{"formula": "SrCa2Cd3O6", "sg": "C2/m", "xc": "r2SCAN+rVV10", "energy relative to the composition-weighted average of SrCa5O6 and SrCd5O6 in their C2/m forms [meV/atom]": -7.847}